DFT results

According to PBEsol, the (010) Br2 Li5 N1 surface (Immm) (14.9 Å thick film) has an ionization potential (IP) of 3.11 eV. According to HSEsol, In2 Ni4 Sb2 Ti1 Zr3 (C2) (remark: doubtful) has a harmonic mean of the directional hole effective masses of 0.628 mₑ. At the rVV10 level, a nanosheet of Hf1 S4 Ti1 (C2/m) (number of layers: 1) shows an enthalpy of formation of -1.46 eV atom⁻¹. At the r²SCAN level, the (11-20) Hf2 N3 Y1 surface (P-3m1) (9.7 Å thick film) shows a surface energy σ of 2.66 J m-2. According to r²SCAN, the (100) surface of La2AuCu (Pmn21) (9.3 Å film) (remark: doubtful) has a DOS near E_F (about ±0.2 eV) of 0.976 states/eV per atom. According to rev-vdW-DF2, the (100) Hf1 Si1 Ta1 surface (P4/nmm) (9.5 Å thick film) has a vacuum work function of 4.43 eV. According to HSE06, a neutral As vacancy (site 4 of 4) in InGa4As4Sb (Cm) (30-atom cell, from the pure elements) (remark: doubtful: it includes the strain energy of another functional's geometry) has a formation enthalpy of 3.85 eV. According to HSE06, the (010) Co6 Hf1 Zn5 surface (Cmmm) (6.1 Å thick film) has a theoretical E_gap of 0.00 eV.